Calculated properties

InSbO₃ in R3̄ by MACE-MPA-0+D3(BJ) (machine-learned potential) => bulk modulus 38 GPa
(3 1 1)-oriented L12 CrPt₃ surface in Pm3̄m, 4.7 Å slab by HSE06 hybrid DFT => density of states within about 0.2 eV of the Fermi level 0.504 states/eV per atom, spin polarisation near the Fermi level 23.29 %
Al2Fe25 in R-3m, far pair by TM (remark: doubtful: it includes the strain energy of another functional's geometry) => interaction energy of the pair (negative for attraction) 1.971 eV
Ir₂Co, (110) slab, thickness ≈ 9 Å, indexed as {100} in the underlying cubic cell, Rh substituted for the outermost Co by rev-vdW-DF2 => net magnetic moment 0.20 μB per atom
(112̄0)-oriented Ti₃Cu₄Al₂ surface in P3̄m1, 4.2 Å slab by SevenNet-l3i5 (machine-learned potential) => surface energy 1.41 J/m²
TlF, (010) film, about 9 Å thick, with Cs for the outermost Tl by HSE06 hybrid DFT => computed band gap 4.24 eV
Cr₂Rh₃ in I4/mmm, neutral O interstitial (Oᵢ), Cr-rich case, periodic cell with 25 atoms by r2SCAN meta-GGA => formation energy -1.44 eV
AgCo₂NiF₈, (010) slab, about 10 Å thick, orientation given in the ordered crystal's axes, with chlorine in place of the outermost fluorine by HSE06 hybrid DFT => work function 6.71 eV
In₂GeSTe₂ in I4mm by DFT (PBEsol) => density of states within about 0.2 eV of the Fermi level 0.473 states/eV per atom
Zr₂PtGa₂ in P4/mbm, neutral Zr-on-Ga antisite defect (ZrGa), 30-atom host supercell, chemical potentials taken from the elemental phases by MS1 (remark: doubtful: it includes the strain energy of another functional's geometry) => formation energy 2.80 eV
Hf₂VS₄Te₂ in C2/m, isolated sheet, 1 ML by r²SCAN+D3(BJ) => net magnetic moment 0.17 μB per atom
Mg3ZnAl3 in P63/m, Ga substituting for Al, 1 in 12 by HSE06 hybrid DFT (remark: doubtful: it includes the strain energy of another functional's geometry) => substitution energy -0.14 eV
AuGaSe₂ in Pna2₁ by DFT (PBEsol) => volume 24.2 Å³ per atom
RaGaAs in P3m1, (11-20) surface, 8.7 Å film by HSE06 hybrid DFT => ionization potential 3.21 eV
(1 0 1)-oriented Mg₂La₃In surface in P4/mmm, 14.8 Å slab by HISS => computed band gap 0.00 eV
(0 1 0)-oriented V₃W₃Mo₂ surface in Immm, 4.4 Å slab by HSE06 hybrid DFT (remark: doubtful: the k-mesh, or the interpolation on it, may be too coarse) => density of states within about 0.2 eV of the Fermi level 0.841 states/eV per atom
PtZnIn in F-43m, (110) surface, 4.3 Å film by TM (remark: doubtful: it includes the strain energy of another functional's geometry) => surface energy 1.14 J/m²
PdCu4 in I4/m by PET-OMAD-S (machine-learned potential) => elastic constant C44 77.46 GPa, Poisson's ratio (Hill average) 0.364, longitudinal speed of sound in a polycrystal 4.736 km/s, transverse speed of sound in a polycrystal 2.191 km/s, elastic Debye temperature 320.7 K
SrS₂O₆ in R3, isolated sheet, 1 ML by HSE06+D3 => ionization potential 9.10 eV
Fe2CoGe in F-43m by PBEsol+DMFT => largest lasting moment of a d shell in the paramagnet 2.458 μB, largest instantaneous moment of a d shell 2.683 μB
(1 0 1)-oriented LaSc₅Al₄ surface in P4/mmm, 13.2 Å slab by r2SCAN meta-GGA => mean distance to the nearest neighbour 2.934 Å, distance between the film's outermost nuclei 12.13 Å, shortest distance between two atoms 2.827 Å
InGaAl3As5 in Cm, (010) surface, 6.1 Å film by r2SCAN meta-GGA => ionization potential 5.48 eV
RbTlC₂O₆ in R3̄, neutral Tl self-interstitial (Tlᵢ), 30-atom host supercell, chemical potentials taken from the elemental phases by r²SCAN+D4 => formation energy 1.07 eV
(1 0 0)-oriented Fr₂RbNbTe₄ surface in I4̄2m, 18.4 Å slab by r²SCAN+SOC (remark: doubtful: it includes the strain energy of another functional's geometry) => surface energy 0.11 J/m²
pyrite-type SnO₂ in Pa3̄, Ni replacing Sn (NiSn), site fraction 1/16 by HSE06 hybrid DFT (remark: doubtful: it includes the strain energy of another functional's geometry) => substitution energy 4.28 eV
TaTiV3Cu in R3m by r2SCAN meta-GGA => volume 14.4 Å³ per atom
MnPdNiGa in I-4m2 by PET-OMat-S (machine-learned potential) => shear modulus (Hill average) 49.94 GPa, Young's modulus (Hill average) 133.5 GPa, elastic constant C11 171.1 GPa, elastic constant C12 102.5 GPa, elastic constant C13 125.7 GPa, elastic constant C33 178.7 GPa
CaAu₂In₂ in P1̄, Tl replacing In (TlIn) (5-fold site), site fraction 1/12 by HSE06 hybrid DFT => density of states within about 0.4 eV of the Fermi level 0.250 states/eV per atom
(0 0 1)-oriented CrNi₂ surface in I4/mmm, 16.0 Å slab by HISS => density of states within about 0.2 eV of the Fermi level 0.621 states/eV per atom
Mg₂PdBi in P4/mmm, Zn replacing Mg (ZnMg), site fraction 1/16 by r2SCAN meta-GGA => lattice constant a 3.289 Å, lattice constant c 7.750 Å, mean distance from the doped site to its 5 nearest neighbours 2.629 Å, change in volume per atom -0.501 %
(1 0 0)-oriented Pd₄Au₂Cu₅ surface in C2/m, 19.2 Å slab by DFT (PBEsol) => surface energy 1.82 J/m²
Ba₂InTe₄ in P2₁/m, neutral In-on-Te antisite defect (InTe) (site 2 of 3), 28-atom simulation cell by HSE06 hybrid DFT (remark: doubtful) => density of states within about 0.4 eV of the Fermi level 0.128 states/eV per atom